DFT results

Q: What does rev-vdW-DF2 give for CH3N adsorbed on IrAl(110) exposing both Al and Ir atoms (remark: this method missed its lab check)?
A: The energy of formation from CH4(g), NH3(g) and H2(g) is 0.68 eV.